{"formula": "OH-terminated amorphous SiO2 (4.1 OH nm⁻²)", "case": "reaction O-[C4H12NSi]* + AlMe3 → O-AlMe2* + [C4H12NSi]Me (AlMe3 = trimethylaluminium) at a full inhibitor layer of bis(dimethylamino)dimethylsilane (bound by SiMe2(NMe2)2 + H* → SiC4H12N* + C2H7N; 2.1 per nm²), less one molecule per cell,, 1.45 nm² supercell, gas pressure 10 Pa", "xc": "transition-state theory on HSE06-D3(BJ)//r2SCAN+rVV10", "remark": "not checked against measurements; one patch of a glass that a learned potential made; the reference layer relaxed to a lower form; the slab has a lower form; with estimated vibrations", "log10 of the rate constant from the adsorbed state in s⁻¹ at 250 °C": -8.0}
{"formula": "Hf0.5Zr0.5O2:Ti (Pca2₁, Ti on 3.12% of cation sites)", "case": "zero stress, single Zr16Hf15TiO64 SQS, single domain, axis 1 ∥ long axis, axis 3 ∥ P (fluorite reference)", "xc": "r2SCAN+rVV10", "remark": "not checked against measurements", "piezoelectric tensor component d33 [pm/V]": -2.5, "piezoelectric tensor component d31 [pm/V]": -3.7, "piezoelectric tensor component d32 [pm/V]": -2.6, "piezoelectric tensor component d15 [pm/V]": -3.8, "piezoelectric tensor component d24 [pm/V]": 7.5, "effective piezoelectric coefficient d33,f of a clamped film along c [pm/V]": -4.32}
{"formula": "monoclinic ZrO2", "sg": "P21/c", "case": "Ru migration by the interstitial mechanism, path: the lowest for long-range travel along one line, charge +4", "xc": "PBEsol", "remark": "a rival form or path lies close; the supercell may bias an open shell's anisotropy; not checked against measurements", "dE_m/dε for in-plane biaxial strain, (001) plane (ε > 0 in tension) [meV/%]": -157, "change in migration barrier per unit tensile strain, uniaxial stress along [100] [meV/%]": 0}
{"formula": "layered hexagonal (held flat) Al0.75Sc0.25N with Ti on 18.8% of the cation sites and compensating vacancies on 6.25% of the cation sites", "case": "stress-free, one quasi-random Al24Sc12Ti9N48 cell", "xc": "r2SCAN+rVV10", "remark": "not checked against measurements", "a lattice parameter [Å]": 3.431, "lattice parameter c [Å]": 4.289}
{"formula": "the aqueous equilibrium [MnO2(OH)2] ⇌ [MnO3(OH)]⁻ + H⁺", "xc": "ωB97M-V/SMD//B3LYP-D4 with 12 explicit outer waters", "remark": "this method missed its lab check; the method's mean absolute error on like measurements is 1.6 log units; a relaxation didn't converge", "−log₁₀ Ka (T = 25 °C)": 1.4, "standard free energy of reaction (ΔG°_r, 25 °C) [kJ/mol]": 7.9}
{"formula": "OSG (SiCOH) with two methyl groups per three Si atoms (modeled as Si27C18O45H54)", "case": "reaction Si-CH3 + H2S → Si-SH + CH4 of one molecule with one Si-CH3 bond, 1.83 Å bond selected for a low-energy activated complex, first shell of 3 O and 1 C for the attacked Si, 3 H and 1 Si for the leaving C, Si–C–neighbor angles 111°, 111°, 111°", "xc": "PBE0-D3(BJ) on r2SCAN+rVV10 geometries", "remark": "barely checked against measurements; the glass is a bond-switching model; probably about 0.2 eV too low, to judge by coupled cluster on molecules", "transition state energy ETS (referenced to the free gas and pristine glass) [eV]": 2.04, "activation energy relative to the molecule's lowest-energy state next to the bond [eV]": 2.24}
{"formula": "SiI4 adsorbed on bare C54-TiSi2(001)", "case": "coverage 0.64 per nm², intact", "xc": "r2SCAN+rVV10", "remark": "partly dissociated, with a bond stretched by over 18%; the thin slab distorts; the surface is metastable, as it has a lower form; at best metastable, as a reacted form is lower in r2SCAN+rVV10; a bond of the surface opens", "E_def,surf [eV]": 0.32, "adsorbate contribution to the deformation energy [eV]": 2.79, "E_int between the deformed adsorbate and surface [eV]": -6.57, "nonlocal vdW term of the adsorption energy [eV]": -0.71, "change in zero-point energy upon adsorption [eV]": -0.02, "highest-frequency harmonic mode of the adsorbate [1/cm]": 302}
{"formula": "SiH3 on clean W(110)", "case": "adsorbed as the whole molecule, 0.88 per square nanometre", "xc": "RPBE", "remark": "the same calculation in r2SCAN+rVV10 missed its lab check; partly dissociated, with a bond stretched by over 18%", "ΔE_ads (negative means binding) [eV]": -3.49}
{"formula": "wurtzite GaN co-doped with Be (12.5% of cation sites) and Hf (12.5% of cation sites)", "case": "relaxed lattice parameters and positions (zero stress), one Ga36Be6Hf6N48 SQS, no configurational averaging", "xc": "LDA", "remark": "not checked against measurements", "a lattice parameter [Å]": 3.170, "lattice parameter c [Å]": 5.062}
{"formula": "amorphous In-Ga-Zn oxide (In:Ga:Zn = 1:1:2)", "case": "O atom (bonded to 4 Zn; 3.34 Å from the defect) at an O vacancy (charge 0; the missing O was bonded to 2 In and 2 Zn; nearest metals Zn at 1.7 Å, In at 1.8 Å, In at 2.5 Å, Zn at 2.6 Å and Zn at 3.5 Å)", "xc": "HSE06 on r2SCAN geometries", "remark": "such values missed their lab check; a learned potential made the glass", "¹⁷O quadrupolar coupling constant C_Q [MHz]": 1.56}
{"formula": "amorphous In-Ga-Zn-O (In:Ga:Zn = 2:1:3)", "case": "O atom (bonded to 1 In, 1 Ga and 2 Zn; to 2 In and 2 Zn without the defect; 2.76 Å from the defect) at an O vacancy holding one H (charge -1; as H on metal; the missing O was bonded to 1 In and 2 Zn; nearest metals Zn at 1.9 Å, Zn at 2.2 Å, In at 2.4 Å, In at 2.8 Å and Zn at 3.1 Å)", "xc": "r2SCAN", "remark": "not checked against measurements; a learned potential made the glass; it may ionize in a larger cell; metals trap two of the electrons, and in HSE06 such forms are almost never as stable as charge +1; without the cell's charged background, about 0.2 eV higher per unit of positive charge; with the core hole its sign may differ", "initial-state ΔBE(O 1s) vs. the O mean in the defect-free film [eV]": -0.54, "initial-state O 1s core-level binding energy shift relative to the same atom in the defect-free structure [eV]": 0.14}
{"formula": "pentane-2,4-dionate on the Rh(111) surface", "case": "1.57 nm² cell, acac: acetylacetonate", "xc": "r2SCAN+rVV10//rev-vdW-DF2", "remark": "not checked against measurements; the slab's lower magnetic state isn't used", "adsorbate formation energy, averaged over all adsorbates at 0.6/nm², with respect to CH4(g), H2O(g) and H2(g) [eV]": 4.38, "adsorbate formation energy, averaged over all adsorbates at 1.3/nm², with respect to CH4(g), H2O(g) and H2(g) [eV]": 4.36, "adsorbate formation energy, averaged over all adsorbates at 1.9/nm², with respect to CH4(g), H2O(g) and H2(g) [eV]": 4.40, "adsorbate formation energy, averaged over all adsorbates at 2.5/nm², with respect to CH4(g), H2O(g) and H2(g) [eV]": 4.51, "adsorbate formation energy, averaged over all adsorbates at 3.2/nm², with respect to CH4(g), H2O(g) and H2(g) [eV]": 4.78, "adsorbate formation energy, averaged over all adsorbates at 4.5/nm², with respect to CH4(g), H2O(g) and H2(g) [eV]": 5.43}
{"formula": "amorphous In-Ga-Zn oxide (In:Ga:Zn = 2:1:1)", "case": "In atom (bonded to 6 O; 2.84 Å from the defect) at interstitial H (charge +1; as a hydroxyl; nearest metals In at 2.6 Å, Ga at 2.6 Å, In at 2.7 Å, Ga at 2.8 Å and In at 2.8 Å)", "xc": "r2SCAN", "remark": "such values missed their lab check, which had only other elements; a learned potential made the glass", "¹¹⁵In quadrupole coupling C_Q (eQV_zz/h) [MHz]": 158, "asymmetry ηQ of the quadrupole coupling tensor": 0.66}
{"formula": "HfO2(001) (monoclinic, fluorinated, bridging F: 7.6 nm⁻²)", "case": "surface Hf atom (bonded to 4 O and 2 F, and to Cl of the adsorbate; 1.0 Å below the adsorbate-free surface's top heavy atom) beside intact adsorbed MoO2Cl2, surface concentration Γ = 0.95 nm⁻²", "xc": "r2SCAN ΔSCF on r2SCAN+rVV10 geometries", "remark": "its lab check passed, but had no case like this; one of several forms of this termination; the surface is metastable, as it has a lower form; partly dissociated, with a bond stretched by over 18%; less sure for a transition metal in a compound", "Hf 4f7/2 chemical shift referenced to the substrate's own Hf 4f7/2 line [eV]": 0.61, "initial-state Hf 4f7/2 chemical shift referenced to the substrate signal [eV]": 0.46, "final-state contribution to the Hf 4f7/2 core-level shift relative to the substrate peak [eV]": 0.15}
{"formula": "cobalt disilicide (CoSi2)", "sg": "Fm-3m, No. 225", "case": "fluorite phase, compressive loading parallel to [110], uniaxial stress condition", "xc": "r2SCAN", "remark": "past the first instability in r2SCAN", "strain energy at 14% compressive strain [meV atom⁻¹]": 103.5, "strain energy at 16% compressive strain [meV atom⁻¹]": 133.0, "strain energy at 18% compressive strain [meV atom⁻¹]": 167.9, "strain energy at 20% compressive strain [meV atom⁻¹]": 209.4, "strain energy at 21% compressive strain [meV atom⁻¹]": 231.6, "strain energy at 22% compressive strain [meV atom⁻¹]": 253.1}
{"formula": "gas-phase reaction Pb(OiPr)4 → Pb(OH)(OiPr)3 + propene", "xc": "r2SCAN-D4//ωB97M-V", "remark": "not checked against measurements", "single-step enthalpy barrier at 298 K [kJ/mol]": 222.5}